Computed values

With mBJ, we obtain for ordered Ga₀.₅In₁.₅O₃ (#146) a calculated band gap of 3.4 eV.